Calculated properties

Calculations on Nb2CN (P3m1) with WC yield a DOS within ~0.4 eV of EF of 0.394 states/eV per atom.
With RPBE, we obtain for Ta2NbN3 (P3) (-1.6% uniaxial strain along [11-20]) (remark: doubtful: the average over energy may be far from the value at the Fermi level itself, and can even change the other way) a DOS within ~0.4 eV of EF of 0.123 states/eV per atom.
With PBEsol, we obtain for TiNbCN (Cm) (+1.5% biaxial strain in the (001) plane) a DOS within ~0.4 eV of EF of 0.352 states/eV per atom, an energy relative to the unstrained structure of 7.929 meV/atom and an average of the two in-plane principal stresses (tension taken as positive) of 8.374 GPa.
Calculations on IrNi3Si8 (R-3m) with PBE yield a DOS within ~0.4 eV of EF of 0.264 states/eV per atom.
With PBE, we obtain for NbSi5C6 (P3m1) a DOS within ~0.4 eV of EF of 0.197 states/eV per atom.
Calculations on Hf4PdGe8 (Pmm2) (at 5 GPa) with PBE yield a DOS within ~0.4 eV of EF of 0.296 states/eV per atom.
With r2SCAN, we obtain for CoFe (R-3m) a DOS within ~0.4 eV of EF of 0.719 states/eV per atom, a spin polarization near the Fermi level of -68.42 % and a maximum site-projected spin moment of 2.800 Bohr magnetons. Experimentally, CoFe (CuZn type, Pm-3m) has an ordered moment of 3 μB (for Fe, ordered state).
With PBEsol, we obtain for ZrTi6N7 (C2/m) (-1.5% biaxial strain in the (001) plane) a DOS within ~0.4 eV of EF of 0.393 states/eV per atom, an energy relative to the unstrained structure of 9.031 meV/atom and an average of the two in-plane principal stresses (tension taken as positive) of -9.827 GPa.
With PBE+rVV10L, we obtain for LiV2O4 (P21/m) (-3% uniaxial strain along [001]) a DOS within ~0.4 eV of EF of 0.514 states/eV per atom, a spin polarization near the Fermi level of 91.78 % and a maximum site-projected spin moment of 1.383 Bohr magnetons.
With PBE, we obtain for TaSi3C4 (P3m1) a DOS within ~0.4 eV of EF of 0.154 states/eV per atom.
With PBE, we obtain for NbZrGe2O8 (P-4m2) (at 4.5 GPa) (remark: doubtful) a DOS within ~0.4 eV of EF of 0.175 states/eV per atom.
With PBEsol, we obtain for Sr3Au2 (R-3) (+2.25% shear strain between [0001] and [11-20]) a DOS within ~0.4 eV of EF of 0.633 states/eV per atom, an energy relative to the unstrained structure of 0.738 meV/atom and a shear component of the stress tensor of 0.334 GPa.